Q: What does r2SCAN+rVV10 shifted to the HSE06 gap give for NaLiWS4 (Cmcm, #63)?
A: The calculated optical absorption onset relative to E_g is 0.32 eV, the E_onset (direct absorption, α = 10/μm) is 3.04 eV, the direct optical absorption coefficient α at λ = 589 nm is 0.00 per μm and the ideal solar cell efficiency η (thickness L = 0.5 μm, direct absorption) is 7.6 %.

Q: What does r2SCAN+rVV10 shifted to the HSE06 gap give for K3YSc2Se6 (C2/m, #12)?
A: The calculated optical absorption onset relative to E_g is 0.74 eV, the E_onset (direct absorption, α = 10/μm) is 3.30 eV, the direct optical absorption coefficient α at λ = 589 nm is 0.00 per μm and the ideal solar cell efficiency η (thickness L = 0.5 μm, direct absorption) is 2.2 %.

Task: estimate the r2SCAN+rVV10 shifted to the HSE06 gap result for Rb2CePd3S6 (Fmmm, #69).
Answer: calculated optical absorption onset relative to E_g 0.08 eV, E_onset (direct absorption, α = 10/μm) 2.03 eV, direct optical absorption coefficient α at λ = 589 nm 15 per μm and ideal solar cell efficiency η (thickness L = 0.5 μm, direct absorption) 24.9 %

Q: What does r2SCAN shifted to the HSE06 gap give for LiTlCdO3 (P21/m)?
A: The calculated optical absorption onset relative to E_g is 0.61 eV, the E_onset (direct absorption, α = 10/μm) is 2.90 eV, the direct optical absorption coefficient α at λ = 589 nm is 1.2 per μm and the ideal solar cell efficiency η (thickness L = 0.5 μm, direct absorption) is 18.2 %.

Q: What does r2SCAN+U shifted to the HSE06 gap give for CuCoV4O12 (P1)?
A: The calculated optical absorption onset relative to E_g is 0.27 eV, the E_onset (direct absorption, α = 10/μm) is 4.15 eV, the direct optical absorption coefficient α at λ = 589 nm is 0.00 per μm and the ideal solar cell efficiency η (thickness L = 0.5 μm, direct absorption) is 4.4 %.

Task: estimate the r2SCAN+U shifted to the HSE06 gap result for Rb2LiCoO4 (Fddd, #70).
Answer: calculated optical absorption onset relative to E_g 0.01 eV, E_onset (direct absorption, α = 10/μm) 2.69 eV, direct optical absorption coefficient α at λ = 589 nm 0.00 per μm and ideal solar cell efficiency η (thickness L = 0.5 μm, direct absorption) 13.8 %

Q: What does r2SCAN+rVV10 shifted to the HSE06 gap give for Sr2CaUS6 (P21/c, #14)?
A: The calculated optical absorption onset relative to E_g is 0.32 eV, the E_onset (direct absorption, α = 10/μm) is 2.82 eV, the direct optical absorption coefficient α at λ = 589 nm is 0.00 per μm and the ideal solar cell efficiency η (thickness L = 0.5 μm, direct absorption) is 9.8 %.

Q: What does r2SCAN+rVV10 shifted to the HSE06 gap give for SnSiSe3 (P21/c)?
A: The calculated optical absorption onset relative to E_g is 0.02 eV, the E_onset (direct absorption, α = 10/μm) is 2.84 eV, the direct optical absorption coefficient α at λ = 589 nm is 0.00 per μm and the ideal solar cell efficiency η (thickness L = 0.5 μm, direct absorption) is 17.3 %.

Q: What does r2SCAN shifted to the HSE06 gap + SOC give for SnAs2Te4 (R-3m, #166)?
A: The calculated optical absorption onset relative to E_g is 0.20 eV, the E_onset (direct absorption, α = 10/μm) is 0.63 eV, the direct optical absorption coefficient α at λ = 589 nm is 120 per μm and the ideal solar cell efficiency η (thickness L = 0.5 μm, direct absorption) is 3.3 %.

Task: estimate the r2SCAN shifted to the HSE06 gap + SOC result for Y2PoS2 (P-3m1, #164).
Answer: calculated optical absorption onset relative to E_g 0.66 eV, E_onset (direct absorption, α = 10/μm) 2.62 eV, direct optical absorption coefficient α at λ = 589 nm 0.00 per μm and ideal solar cell efficiency η (thickness L = 0.5 μm, direct absorption) 11.7 %

Q: What does r2SCAN+U shifted to the HSE06 gap give for Cs2WF6 (P-3m1, #164)?
A: The calculated optical absorption onset relative to E_g is 3.95 eV, the E_onset (direct absorption, α = 10/μm) is 6.38 eV, the direct optical absorption coefficient α at λ = 589 nm is 0.14 per μm and the ideal solar cell efficiency η (thickness L = 0.5 μm, direct absorption) is 0.8 %.

Q: What does r2SCAN+rVV10 shifted to the HSE06 gap give for KNb2PS10 (Pca21, #29)?
A: The calculated optical absorption onset relative to E_g is 0.06 eV, the E_onset (direct absorption, α = 10/μm) is 3.27 eV, the direct optical absorption coefficient α at λ = 589 nm is 0.00 per μm and the ideal solar cell efficiency η (thickness L = 0.5 μm, direct absorption) is 11.9 %.

Q: What does r2SCAN+rVV10 shifted to the HSE06 gap give for TlInCl2 (Amm2, #38)?
A: The calculated optical absorption onset relative to E_g is 0.23 eV, the E_onset (direct absorption, α = 10/μm) is 3.16 eV, the direct optical absorption coefficient α at λ = 589 nm is 0.00 per μm and the ideal solar cell efficiency η (thickness L = 0.5 μm, direct absorption) is 15.1 %.

Task: estimate the r2SCAN+U shifted to the HSE06 gap result for CuMg14NiO16 (Pmmm, #47).
Answer: calculated optical absorption onset relative to E_g 0.00 eV, E_onset (direct absorption, α = 10/μm) 2.78 eV, direct optical absorption coefficient α at λ = 589 nm 0.00 per μm and ideal solar cell efficiency η (thickness L = 0.5 μm, direct absorption) 7.8 %

Q: What does r2SCAN shifted to the HSE06 gap give for Sr3CrN4 (Pmn21, #31)?
A: The calculated optical absorption onset relative to E_g is 0.22 eV, the E_onset (direct absorption, α = 10/μm) is 2.96 eV, the direct optical absorption coefficient α at λ = 589 nm is 0.00 per μm and the ideal solar cell efficiency η (thickness L = 0.5 μm, direct absorption) is 8.4 %.

Task: estimate the r2SCAN+rVV10 shifted to the HSE06 gap result for MoTeSe (P-3m1).
Answer: calculated optical absorption onset relative to E_g 0.70 eV, E_onset (direct absorption, α = 10/μm) 1.80 eV, direct optical absorption coefficient α at λ = 589 nm 25 per μm and ideal solar cell efficiency η (thickness L = 0.5 μm, direct absorption) 14.0 %

Task: estimate the r2SCAN shifted to the HSE06 gap + SOC result for Ba8Bi5F (I-4, #82).
Answer: calculated optical absorption onset relative to E_g 0.27 eV, E_onset (direct absorption, α = 10/μm) 1.45 eV, direct optical absorption coefficient α at λ = 589 nm 30 per μm and ideal solar cell efficiency η (thickness L = 0.5 μm, direct absorption) 11.8 %

Task: estimate the r2SCAN shifted to the HSE06 gap result for AgBiS2 (silver bismuth sulfide) (R-3m, #166).
Answer: calculated optical absorption onset relative to E_g 0.74 eV, E_onset (direct absorption, α = 10/μm) 2.22 eV, direct optical absorption coefficient α at λ = 589 nm 2.1 per μm and ideal solar cell efficiency η (thickness L = 0.5 μm, direct absorption) 12.6 %

Q: What does r2SCAN+U shifted to the HSE06 gap give for CaCrO3 (C2/c, #15)?
A: The calculated optical absorption onset relative to E_g is 0.25 eV, the E_onset (direct absorption, α = 10/μm) is 2.45 eV, the direct optical absorption coefficient α at λ = 589 nm is 1.1 per μm and the ideal solar cell efficiency η (thickness L = 0.5 μm, direct absorption) is 19.6 %.

Q: What does r2SCAN shifted to the HSE06 gap give for Li2USnSe4 (P2/m, #10)?
A: The calculated optical absorption onset relative to E_g is 0.43 eV, the E_onset (direct absorption, α = 10/μm) is 2.16 eV, the direct optical absorption coefficient α at λ = 589 nm is 9.0 per μm and the ideal solar cell efficiency η (thickness L = 0.5 μm, direct absorption) is 21.0 %.

Task: estimate the r2SCAN+rVV10 shifted to the HSE06 gap result for C20H10O4 (P-1).
Answer: calculated optical absorption onset relative to E_g 0.13 eV, E_onset (direct absorption, α = 10/μm) 2.89 eV, direct optical absorption coefficient α at λ = 589 nm 0.00 per μm and ideal solar cell efficiency η (thickness L = 0.5 μm, direct absorption) 7.2 %

Task: estimate the r2SCAN shifted to the HSE06 gap result for Sc2Se3 (scandium(III) selenide) (R-3c, #167).
Answer: calculated optical absorption onset relative to E_g 0.19 eV, E_onset (direct absorption, α = 10/μm) 2.59 eV, direct optical absorption coefficient α at λ = 589 nm 0.00 per μm and ideal solar cell efficiency η (thickness L = 0.5 μm, direct absorption) 16.9 %

Q: What does r2SCAN+rVV10 shifted to the HSE06 gap give for Rb2MgZr2Se6 (C2/m)?
A: The calculated optical absorption onset relative to E_g is 0.56 eV, the E_onset (direct absorption, α = 10/μm) is 2.58 eV, the direct optical absorption coefficient α at λ = 589 nm is 0.00 per μm and the ideal solar cell efficiency η (thickness L = 0.5 μm, direct absorption) is 10.1 %.

Task: estimate the r2SCAN shifted to the HSE06 gap result for FeGa2Se4 (I-4, #82).
Answer: calculated optical absorption onset relative to E_g 0.15 eV, E_onset (direct absorption, α = 10/μm) 3.79 eV, direct optical absorption coefficient α at λ = 589 nm 0.00 per μm and ideal solar cell efficiency η (thickness L = 0.5 μm, direct absorption) 7.4 %